We ran RPBE//rev-vdW-DF2 on SiHCl(ads) → SiCl(ads) + H(ads) on Si-terminated tetragonal MoSi₂(112) (remark: the barrier may be too low, as DFT didn't follow the whole path) and found that its activation energy (Ea) relative to the adsorbed reactant state is 0.63 eV.
We ran rev-vdW-DF2 on *CH₂N → *HCN + *H on Mo₅Si₃(110) (Si-terminated) (remark: this method missed its lab check; the barrier may be too low, as DFT didn't follow the whole path) and found that its activation energy (Ea) relative to the adsorbed reactant state is 1.13 eV.
We ran PBE0-D3(BJ)/SMD//B3LYP-D4 with 12 explicit outer waters on [Ru(C₂H₃N₃)(H₂O)₅]3+ = [Ru(C₂H₃N₃)(OH)(H₂O)₄]2+ + H+ (aqueous) (ligand, in any protonation state: 1,2,4-triazole) (remark: the same calculation in ωB97M-V/SMD missed its lab check; the method's mean absolute error on like measurements is 2.2 log units) and found that its acid ionization constant (pK_a) at 25 °C is -2.7.
When atomic H coadsorbed with 23.5 preadsorbed B atoms per nm² on Rh(111) (surface cell area 1.57 nm²) is calculated with RPBE//rev-vdW-DF2 (remark: the same calculation in rev-vdW-DF2 missed its lab check on clean surfaces; the layer has a lower arrangement that the search missed; the search may have missed a lower arrangement of the layer), the formation energy relative to H₂(g) is -0.72 eV.
When a Zn atom (with a share of the trapped electrons; neighbours O at 1.93, 2.03 and 2.17 Å; nearest metal Zn at 2.41 Å; 2.7 Å from the defect) at interstitial H (charge -1; as a hydroxyl; nearest metals Zn at 2.3 Å, Zn at 2.4 Å, Zn at 2.5 Å, In at 2.5 Å and Zn at 2.7 Å) in amorphous In-Ga-Zn oxide (In:Ga:Zn = 2:1:3) is calculated with LAK on r²SCAN geometries (remark: such values missed their lab check; a learned potential made the glass; it may ionize in a larger cell; metals trap two of the electrons, and in HSE06 such forms are almost never as stable as charge +1; includes a lasting rearrangement of the glass), the ⁶⁷Zn NMR quadrupolar coupling parameter C_Q is 24.8 MHz and the quadrupole asymmetry parameter η is 0.41.
We ran rev-vdW-DF2 on the band of the rock of CH3 bonded to N (the 4th highest in wavenumber of 4 such; one mode per cell) at the reacting site after the step SiMe3(NMe2) → SiMe3* + NMe2* on bare AlN(10-10) (0.9 nm² cell) (remark: the product may have lower forms) and found that its band position (harmonic approximation) is 1031 cm^-1.
When the reaction MoO2Cl2 → MoO2Cl* + Cl* at a full inhibitor layer of 1,3-dimethylimidazol-2-ylidene (bound by IMe → C5H7N2* + ½ H2; 2.6 per nm²), less one molecule per cell, on Mo(110) (clean surface) (1.54 nm² supercell, gas pressure 10 Pa) is calculated with transition-state theory on r²SCAN+rVV10 (remark: not checked against measurements; a structure isn't fully relaxed; from a constrained structure, not a true saddle; its electronic state is in doubt; with estimated vibrations), the log10(forward TOF / s⁻¹) at 400 °C, without the back reaction is 4.1.
When the reaction N-H* + Ru(tmm)(CO)3 → N-Ru(CO)3(tmm·H)* (Ru(tmm)(CO)3 = tricarbonyl(trimethylenemethane)ruthenium) at a full inhibitor layer of 2,2,6,6-tetramethyl-3,5-heptanedione (enol) (bound by Hthd + NH2* → C11H19O2* + NH3; 1.7 per nm²), less one molecule per cell, on amorphous Si₃N₄ with 4.3×10¹⁴ cm⁻² NH₂ and 4.3×10¹⁴ cm⁻² NH (1.16 nm² supercell) is calculated with ωB97M-V//r²SCAN+rVV10 (remark: not checked against measurements; from a constrained structure, not a true saddle; its edge-sharing tetrahedra may be unusually reactive; one patch of a glass that a learned potential made; the reference layer relaxed to a lower form; the slab has a lower form; the true top may be higher), the transition-state energy relative to the separated reactants is 0.53 eV, the ΔE‡ (from the adsorbed state) is 1.42 eV and the change in transition-state energy on inhibition, inhibited minus uninhibited, most favourable site on each surface is -0.02 eV.
When tetragonal (P42/nmc) Hf0.5Zr0.5O2 with V on 12.5% of the cation sites and N on 6.25% of the anion sites (stress-free, one quasi-random Hf14Zr14V4O60N4 cell) is calculated with LDA (remark: not checked against measurements; the tetragonal cell is distorted, and is tetragonal only on average), the orientationally averaged ε∞ is 5.85.
When the reaction Hacac → acac* + H* (by O-H scission; Hacac = acetylacetone (enol)) on OH-terminated disordered RuO₂ layer on Ru(0001) at 3.8 OH/nm², modelling native ruthenium oxide (1.57 nm² supercell, gas pressure 10 Pa) is calculated with transition-state theory on r²SCAN+rVV10 (remark: this method missed its lab check on sticking probabilities; a lower path may exist; one patch of a glass that a learned potential made), the log10(A / s⁻¹) for the reaction from the adsorbed state at 250 °C is 13.0 and the log10 of the rate constant from the adsorbed state in s⁻¹ at 250 °C is 9.7.
We ran r²SCAN+rVV10 on W-doped t-Hf₀.₅Zr₀.₅O₂ (P42/nmc) with 6.25% of cation sites substituted and 3.12% of cation sites vacant for charge compensation (fully relaxed, single Zr₁₅Hf₁₄W₂O₆₄ SQS) (remark: the tetragonal cell is distorted, and is tetragonal only on average) and found that its average effective coordination number of W is 5.0, its mean bond length around W is 1.868 Å, its average effective coordination number of Hf is 6.6, its mean bond length around Hf is 2.129 Å, its average effective coordination number of Zr is 6.5 and its mean bond length around Zr is 2.138 Å.
We ran binary-encounter-Bethe (BEB) theory on Hartree-Fock orbitals with an ωB97M-V threshold on gaseous SnHCl (name: chlorohydridotin) (remark: not checked against measurements) and found that its Maxwellian EII rate coefficient at kT_e = 2 eV is 3.8e-16 m³/s, its Maxwellian EII rate coefficient at kT_e = 3 eV is 2.7e-15 m³/s, its Maxwellian EII rate coefficient at kT_e = 5 eV is 1.6e-14 m³/s and its Maxwellian EII rate coefficient at kT_e = 10 eV is 7e-14 m³/s.
When a free-standing (011) film of 6 cation layers cut from polar orthorhombic (Pca21) HfO2 (polar axis c, with 1 × (OH⁻ added on the positive face and H⁺ added on the negative face) per 37 Å² cell) is calculated with r²SCAN+rVV10 (remark: not checked against measurements), the polar displacement at the film center normalized to the bulk value (along the bulk polar direction) is 108 %, the absolute in-plane polar displacement of the cations with respect to the anions at mid-film is 0.222 Å and the cation off-centering with respect to the anion sublattice in the middle of the film, toward the positive face is 0.217 Å.
When F migration by the interstitial mechanism in Ru2Al3 in I4/mmm (in the slowest direction, along [001]) is calculated with RPBE + harmonic transition-state theory on rescaled r²SCAN geometries and vibrations (remark: not checked against measurements; the barrier differs much at the rougher settings that chose the path; most of the impurity would be trapped at vacancies, so a measured diffusivity would be lower), the base-10 logarithm of the diffusivity D (m²/s) at 100 °C is -34.7, the base-10 logarithm of the diffusivity D (m²/s) at 400 °C is -22.3, the base-10 logarithm of the diffusivity D (m²/s) at 800 °C is -16.5, the activation energy for diffusion from the Arrhenius slope at 400 °C is 2.07 eV and the log10 of the diffusion pre-exponential factor D0 (m²/s) at 400 °C is -6.8.
We ran one-shot HSE06 on r²SCAN+rVV10 orbitals and geometries on an unsupported (101) nanosheet comprising 8 cationic layers of orthorhombic Pca21-ZrO₂ (c as the polar axis, uptake of 3 H₂O per surface plus transfer of 1 H⁺ from the positive to the negative surface, cell area 37 Å²) (remark: this method missed its lab check; sensitive to the arrangement of H; the k-mesh can miss a band edge) and found that its bulk-referenced IP on the positive side of the polarization is 6.21 eV and its ionisation energy from the bulk band edge (polarisation's negative face) is 6.46 eV.
When a Zn atom (bonded to 4 O; 3.89 Å from the defect) at interstitial H (charge +1; as a hydroxyl; nearest metals Zn at 2.7 Å, In at 2.7 Å, In at 2.9 Å, Zn at 3.0 Å and In at 3.2 Å) in amorphous In-Zn oxide (In:Zn = 2:1) is calculated with r2SCAN (remark: not checked against measurements; a learned potential made the glass; without the cell's charged background, about 0.2 eV higher per unit of positive charge; with the core hole its sign may differ), the Zn 1s binding energy shift in the initial-state approximation, relative to the Zn mean in the pristine film is -0.28 eV and the initial-state Zn 1s core-level binding energy shift relative to the same atom in the defect-free structure is -0.01 eV.
When the reaction Ni(iPr-dad)2(g) + SiH3CH3(g) → NiSi(s) + 11/3 CH3CCH(g) + 2 CH3CN(g) + 2 HCN(g) + 23/3 H2(g) (iPr-dad: 1,4-diisopropyl-1,4-diazabutadiene) is calculated with RPBE//rev-vdW-DF2 (remark: this method missed its lab check, putting depositions too far uphill), the ΔE_elec of reaction is 10.84 eV, the Gibbs free energy change at 200 °C for gaseous reactants and products each at 1 bar is -0.75 eV, the Gibbs free energy change at 300 °C for gaseous reactants and products each at 1 bar is -2.75 eV and the Gibbs free energy change at 400 °C for gaseous reactants and products each at 1 bar is -4.76 eV.
We ran LDA on magnesium-doped Hf₀.₅Zr₀.₅O₂ in the polar Pca2_1 phase, Mg on 3.12% of cation sites with compensating V_O on 1.56% of O sites (single-domain (001) epitaxial film at +2% in-plane biaxial strain, single Zr₁₆Hf₁₅MgO₆₃ SQS, 1 ∥ long axis, 3 ∥ polarization defined relative to the fluorite phase) (remark: not checked against measurements) and found that its effective thin-film piezoelectric coefficient d33,f (substrate-clamped, along the surface normal) is -5.75 pm/V.
We ran B3LYP-D4/C-PCM on the aqueous oxidation of the Si-H bond of Si(OH)-H on an edge of a ten-atom cage cut from silicon and capped with H, as on a (100) face (a cluster model of silicon) by H2O2 (stepwise oxidation mechanism, 3 additional explicit waters, etchant concentration 1 mol/L) (remark: this method missed its lab check) and found that its G(top) − G(bottom) at 25 °C for the two points that set the ωB97M-V barrier is 113.0 kJ/mol.
We ran HSE06 on chromium incorporated on the silicon sublattice (Cr(Si)) in beta-SiC (global-minimum configuration found for each charge state) (remark: not checked against measurements) and found that its defect relaxation volume in charge state +1 at EF = E_VBM is 0.9 Å³, its V_rel (q = +1, EF = CBM) is 0.5 Å³, its biaxial strain coefficient of the defect formation energy ((001) plane, tensile positive), lowest value over all orientations, charge state +1, Fermi energy at the valence-band edge is -27 meV/%, its maximum dE_f/dε over defect orientations for biaxial tensile strain in the (001) plane, q = +1, EF at the VBM is 0 meV/%, its dE_f/dε for uniaxial stress ∥ [110] (ε > 0 in tension, q = +1, EF = E_VBM, min. over orientations) is -14 meV/% and its max ∂E_form/∂ε for [110] uniaxial stress, tension positive, maximum taken over orientations, charge state q = +1, εF = VBM is 0 meV/%.
We ran binary-encounter-Bethe (BEB) theory on Hartree-Fock orbitals with an ωB97M-V threshold on gaseous Ni(iPr-amd) (name: (N,N'-diisopropylacetamidinato)nickel) (remark: not checked against measurements; Hartree-Fock's electronic state may differ from DFT's) and found that its maximum of the total ionization cross section σ_ion(E) for electron collisions is 27.5 Å² and its position of the maximum in the electron ionisation cross-section is 82 eV.
When substitutional Ti at a site 3.7 Å below the Cu(110) surface is calculated with BEEF-vdW on rescaled rev-vdW-DF2 geometries (remark: the same calculation in rev-vdW-DF2 missed its lab check on pure metals), the E_f(Ti_Cu) with respect to solid Ti and Cu is 0.30 eV.
When the gas-phase reaction Ti(CH3CH(CH3)O)4 → Ti(CH3CH(CH3)O)3 + CH3CH(CH3)O is calculated with PBE0-D3(BJ) (remark: not checked against measurements), the enthalpy of reaction at 298 K is 388.2 kJ/mol and the reaction entropy ΔS at T = 298 K and p = 1 bar is 233 J/(mol K).
When oxygen interstitial in melt-quenched amorphous InGaZnO₄ (3 K/ps) (site whose relaxed q = 0 state is a peroxy group, bonds in Å: first O to Ga 1.92 and In 2.22, second O to Ga 1.94 and In 2.14) is calculated with HSE06 (remark: a learned potential made the glass; not checked against measurements, and a related check on crystals missed; a single hole may be bound too weakly; one site in one model), the effective U parameter (correlation energy) is -0.71 eV.